{"compound": "LaPtCu₄", "space_group": "P6̄m2, no. 187", "system": "constrained to the SrPtCu₄ lattice", "method": "HISS+SOC", "DOS near EF (about ±0.2 eV) [states/eV per atom]": 0.388}
{"compound": "MgZnSSe", "space_group": "P4/mmm, no. 123", "method": "MS-B86bl", "DOS near EF (about ±0.2 eV) [states/eV per atom]": 0.098}
{"compound": "SrNi2As2", "space_group": "I4/mmm", "system": "+3% biaxial strain in the (100) plane", "method": "optB88-vdW", "DOS near EF (about ±0.2 eV) [states/eV per atom]": 0.659, "E_strained − E_unstrained [meV atom⁻¹]": 13.16, "avg. in-plane stress (+ = tension) [GPa]": 3.531}
{"compound": "Nb2RuCo", "space_group": "P4/mmm", "method": "MS-PBEl", "DOS near EF (about ±0.2 eV) [states/eV per atom]": 1.196, "Fermi velocity averaged over the Fermi surface [10⁵ m/s]": 4.110}
{"compound": "Cd₄SnSe₂Te₃", "space_group": "R3m, no. 160", "method": "TASK", "DOS near EF (about ±0.2 eV) [states/eV per atom]": 0.126}
{"compound": "NbTa₃CN₃", "space_group": "P3m1, no. 156", "method": "r2SCAN meta-GGA", "DOS near EF (about ±0.2 eV) [states/eV per atom]": 0.336}
{"compound": "Ta₃Mo", "space_group": "Immm, no. 71", "method": "HISS", "DOS near EF (about ±0.2 eV) [states/eV per atom]": 0.709, "Fermi velocity averaged over the Fermi surface [10⁵ m/s]": 5.886}
{"compound": "MgPt₆Ga", "space_group": "P4/mmm, no. 123", "method": "MS2", "DOS near EF (about ±0.2 eV) [states/eV per atom]": 0.629}
{"compound": "MgZr3N", "space_group": "Pmmm", "method": "DFT-LDA", "DOS near EF (about ±0.2 eV) [states/eV per atom]": 0.591}
{"compound": "BaIn₂Ga₂", "space_group": "I4/mmm, no. 139", "method": "HSE06 hybrid DFT", "DOS near EF (about ±0.2 eV) [states/eV per atom]": 0.216}
{"compound": "BaLi₂AlS₄", "space_group": "I222, no. 23", "method": "GGA-PBEsol", "DOS near EF (about ±0.2 eV) [states/eV per atom]": 0.971, "Hill shear modulus [GPa]": 12.12, "E_VRH [GPa]": 33.18, "VRH Poisson's ratio": 0.369, "longitudinal sound speed in the polycrystalline material [km s⁻¹]": 4.449, "polycrystalline transverse sound velocity [km s⁻¹]": 2.028}
{"compound": "PbMg₂ZnSeTe₃", "space_group": "Amm2, no. 38", "system": "constrained to the HgMg₂ZnSeTe₃ lattice", "method": "vdW-DF3-opt1", "DOS near EF (about ±0.2 eV) [states/eV per atom]": 0.211}
{"compound": "Sn₂Te", "space_group": "P6₃/mmc, no. 194", "system": "constrained to the Pt₂Te lattice", "method": "rev-vdW-DF2", "DOS near EF (about ±0.2 eV) [states/eV per atom]": 0.410}
{"compound": "Mo₃In", "space_group": "Cmmm, no. 65", "method": "r2SCAN meta-GGA", "DOS near EF (about ±0.2 eV) [states/eV per atom]": 0.610, "Fermi velocity averaged over the Fermi surface [10⁵ m/s]": 5.036, "direction-averaged Drude plasma frequency [eV]": 5.521, "product of resistivity and electron mean free path, averaged over directions [10⁻¹⁶ Ω m²]": 9.604}
{"compound": "Ba₂Cd₂Au₄ZnCu", "space_group": "C222, no. 21", "system": "constrained to the Ba₂Cd₂Au₄ZnAg lattice", "method": "GGA-PBEsol", "remark": "doubtful", "DOS near EF (about ±0.2 eV) [states/eV per atom]": 0.382}
{"compound": "Al₃BN₂P₂", "space_group": "P3m1, no. 156", "method": "GGA-PBEsol", "DOS near EF (about ±0.2 eV) [states/eV per atom]": 0.075}
{"compound": "LaCuSb", "space_group": "I4₁md, no. 109", "method": "HSE06 hybrid DFT", "DOS near EF (about ±0.2 eV) [states/eV per atom]": 0.536}
{"compound": "ScHfSb", "space_group": "P4/nmm", "method": "GGA-PBEsol", "DOS near EF (about ±0.2 eV) [states/eV per atom]": 0.837, "direction-averaged Drude plasma frequency [eV]": 3.510, "ab-plane unscreened plasma frequency [eV]": 4.049, "Drude plasma frequency for light polarized along c [eV]": 2.042, "product of resistivity and electron mean free path, averaged over directions [10⁻¹⁶ Ω m²]": 14.53, "bulk resistivity × MFP, basal plane [10⁻¹⁶ Ω m²]": 11.02}
{"compound": "ScZrAu₆", "space_group": "P4/mmm, no. 123", "method": "optB86b-vdW", "DOS near EF (about ±0.2 eV) [states/eV per atom]": 0.898}
{"compound": "Sr₂Ru₂NiIrAs₄", "space_group": "C222, no. 21", "system": "under biaxial strain of -3.6% in the (010) plane", "method": "r²SCAN+SOC", "DOS near EF (about ±0.2 eV) [states/eV per atom]": 0.445, "E_strained − E_unstrained [meV atom⁻¹]": 26.70, "avg. in-plane stress (+ = tension) [GPa]": -6.373}
{"compound": "Co₂AlGe₂", "space_group": "P3̄m1, no. 164", "system": "+2% (0001) biaxial strain, out-of-plane dimension fixed", "method": "HSE06 hybrid DFT", "DOS near EF (about ±0.2 eV) [states/eV per atom]": 0.255, "E_strained − E_unstrained [meV atom⁻¹]": 8.939, "avg. in-plane stress (+ = tension) [GPa]": 5.397}
{"compound": "CaAg2", "space_group": "Imma", "system": "+3% biaxial strain in the (010) plane, other dimensions held", "method": "BEEF-vdW", "DOS near EF (about ±0.2 eV) [states/eV per atom]": 0.389, "E_strained − E_unstrained [meV atom⁻¹]": 14.66, "avg. in-plane stress (+ = tension) [GPa]": 3.021}
{"compound": "AlB₂Sb₃", "space_group": "P3m1, no. 156", "method": "WC", "DOS near EF (about ±0.2 eV) [states/eV per atom]": 0.101}
{"compound": "BaTiP₂", "space_group": "R3̄m, no. 166", "system": "constrained to the BaZrP₂ lattice", "method": "OFR2", "DOS near EF (about ±0.2 eV) [states/eV per atom]": 0.238, "Fermi velocity averaged over the Fermi surface [10⁵ m/s]": 4.352}